Computed values

Formula  Space group  Method  Result  measured
orthorhombic SnO  Pmn21, orthorhombic  rVV10  lowest optical phonon at the zone centre (negative if imaginary) 93.07 cm⁻¹  -
cubic SrZrO3  Pm-3m, cubic  DFT (r2SCAN)  lattice constant a 4.151 Å; density 5.268 g/cm³; mean distance to the nearest neighbour 2.247 Å  a = 4.154 Å (cubic perovskite), density = 5.48 g/cm³ (cubic perovskite, pycnometry)